Computed values

Crystal; Space group; System; Functional; Result
cubic HfTiMoPd; F4̄3m, cubic; -; AM05; mean atomic volume 16.2 Å3/atom
hexagonal SrMgAl₄; P6/mmm, hexagonal; -; PET-MAD-S 1.6 (machine-learned potential); mean atomic volume 22.4 Å3/atom
MgZn2S3; Cmc21; -; HSE06 hybrid DFT; computed energy band gap 3.83 eV
Mg3GeSe4; I-42m; on the lattice of Mg3SnSe4; r2SCAN+D3(BJ); computed smallest valence-to-conduction band gap at the same k-point 2.195 eV